Calculated properties

tetragonal Cu1 Ga2 Li1 Se4 [I-42m]
functional: PET-OMAD-S (machine-learned potential)
elastic constant C44: 29.29 GPa
polycrystalline Poisson's ratio ν (Hill average): 0.308
aggregate compressional wave velocity V_P: 4.098 km s⁻¹
isotropic aggregate V_S: 2.160 km s⁻¹
Debye temperature Θ_D from the average sound velocity: 256.7 K

tetragonal Ge1 Hf1 Ru2 [P4/mmm]
functional: r2SCAN
elastic constant C44: 103.7 GPa
polycrystalline Poisson's ratio ν (Hill average): 0.304
aggregate compressional wave velocity V_P: 5.412 km s⁻¹
isotropic aggregate V_S: 2.873 km s⁻¹
Debye temperature Θ_D from the average sound velocity: 387.6 K

hexagonal Al5 Mn1 [P-62m]
functional: vdW-DF3-opt1
elastic constant C44: 57.11 GPa
polycrystalline Poisson's ratio ν (Hill average): 0.275
aggregate compressional wave velocity V_P: 7.347 km s⁻¹
isotropic aggregate V_S: 4.096 km s⁻¹
Debye temperature Θ_D from the average sound velocity: 561.1 K

ScZr2N3 [P-3m1]
functional: PBEsol
elastic constant C44: 184.9 GPa
orientationally averaged unscreened plasma frequency: 6.737 eV
bare in-plane plasma frequency ω_p,ab: 7.210 eV
Drude plasma energy ħω_p along the c axis: 5.676 eV
orientationally averaged ρλ figure of merit: 9.575 10⁻¹⁶ Ω m²
product of resistivity and electron mean free path in the ab plane: 8.403 10⁻¹⁶ Ω m²